Calculated properties

GGA-PBEsol gives Zr2V3Pt(10-10) in P6_3/mmc, no. 194 (thickness t = 13.2 Å) a work function of 3.74 eV. r2SCAN+D3(BJ)+SOC predicts that ordered TiGe0.5Si1.5(110) in Pmm2, no. 25 (thickness t = 6.7 Å) has a work function of 3.90 eV. GGA-PBEsol gives AuSnSb(001) in P2_13, no. 198 (thickness t = 13.3 Å) a work function of 4.33 eV. r²SCAN predicts that the (110) surface of Ti2Pd2GaBi in I-42d (6.5 Å film) has a work function of 4.13 eV. r²SCAN gives Nb5Se4(101) in I4/m, no. 87 (thickness t = 9.7 Å) a work function of 3.81 eV. LDA gives the (100) surface of CaNiSi3 in I4mm (4.0 Å film) a work function of 4.07 eV. SOGGA gives VHfTaC3(110) in I4mm, no. 107 (thickness t = 6.6 Å) a work function of 3.48 eV. HSE06 gives TiGa2(001) in I4_1/amd, no. 141 (thickness t = 6.0 Å) a work function of 4.13 eV. BEEF-vdW gives SrScAs(100) in I4/mmm, no. 139 (thickness t = 8.7 Å) a work function of 3.28 eV. LDA predicts that ordered Mg0.8Zn0.2In(110) in P4/mmm, no. 123 (thickness t = 6.7 Å) has a work function of 4.14 eV. HSE06 gives Ag2ClF2(001) in Fddd, no. 70 (thickness t = 9.5 Å) a work function of 6.79 eV. GGA-PBEsol predicts that SrCa2Ga2(100) in I4/mmm, no. 139 (thickness t = 7.3 Å) has a work function of 2.92 eV.